DFT results

formula; space group; system; functional; remark; result
Fe2NiGa; P4/mmm; Pt substituting for Ni, 25% Pt; hybrid DFT (HSE06); -; "DOS near EF (about ±0.4 eV) 0.331 states/eV per atom; spin polarisation near the Fermi level -27.80 %; M_tot per cell 25.04 μ_B; largest local magnetic moment (spin contribution) 3.200 μ_B"
V5B2Ge; Fmmm; Zn replacing Ge (Zn_Ge), 1/4 substitution; GAM; -; DOS near EF (about ±0.4 eV) 0.547 states/eV per atom
Cu3Nb2O8; P-1; Sc replacing Cu (ScCu) (site 2 of 2), 16.7% Sc-doped; DFT (PBEsol); "not the ground state; doubtful: two programs disagree under PBEsol"; "DOS near EF (about ±0.4 eV) 0.247 states/eV per atom; spin polarisation near the Fermi level -62.93 %; M_tot per cell 4 μ_B"
Hf3B2Bi; P6_3/mmc; neutral Hf self-interstitial (Hf_i), simulation box of 36 atoms; DFT (r2SCAN); -; DOS near EF (about ±0.4 eV) 0.417 states/eV per atom
Mg2YPt9; P4/mmm; -; AM05; -; DOS near EF (about ±0.4 eV) 0.777 states/eV per atom
In5P3As2; C2/m; -; HISS; -; DOS near EF (about ±0.4 eV) 0.359 states/eV per atom
FePd7; Fm-3m; -; DFT (r2SCAN); -; "DOS near EF (about ±0.4 eV) 0.984 states/eV per atom; spin polarisation near the Fermi level -50.03 %; largest local magnetic moment (spin contribution) 3.633 μ_B"
Y2HfN3; P-3m1; neutral antisite Y on the Hf sublattice (YHf), simulation box of 24 atoms; MS-B86bl; -; DOS near EF (about ±0.4 eV) 0.147 states/eV per atom